Calculations on Ga3 In1 La4 O12 in P1̄, triclinic with PET-OMat-S (machine-learned potential) yield a bulk modulus of 149 GPa. Calculations on As1 Au1 C2 Ta4 in P6̄m2, hexagonal with PET-MAD-S 1.6 (machine-learned potential) yield a bulk modulus of 204 GPa. Calculations on Ga1 Mo1 Nb4 in P4/mcc, tetragonal with DFT-PBEsol yield a bulk modulus of 179 GPa. With MACE-MPA-0 (machine-learned potential), we obtain for Ag2 Bi1 In1 Sn1 in C2/m, monoclinic a bulk modulus of 42 GPa. With DFT-PBEsol, we obtain for CaNb2O6 in C2/m a bulk modulus of 100 GPa. Calculations on Ca1 I1 N1 Sr1 in P6₃mc, hexagonal with DFT (r2SCAN) yield a bulk modulus of 50 GPa. Calculations on Li2TlAsS4 in I-42m with DFT-PBEsol yield a bulk modulus of 31 GPa. With DFT-PBEsol, we obtain for C2 In1 V5 in Immm, orthorhombic a bulk modulus of 217 GPa.